Calculated properties

According to PBE0@PBE, lithium tantalate (LiTaO₃) (#15) (-2% isotropic strain within the (100) plane) has a theoretical lowest direct band-gap energy E_dir of 6.743 eV. Experimentally, unstrained LiTaO3 (R3c) has a smallest direct gap of 4.9 eV (298 K).
At the MS2 level, InGaAl₂S₆ (#8) shows a theoretical lowest direct band-gap energy E_dir of 2.805 eV.
According to r²SCAN, La₂TaSbO₈ (#8) (-1% isotropic strain within the (010) plane) has a theoretical lowest direct band-gap energy E_dir of 4.128 eV.
According to HSE06@PBE, Y₃Si₆N₁₁ (#100) has a theoretical lowest direct band-gap energy E_dir of 4.490 eV.